ordered Mg0.5Hg0.25Zn0.25Te in P3m1, no. 156 | M08-SO | calculated minimum direct band gap: 2.817 eV | median photon energy hν for optical transitions: 6.944 eV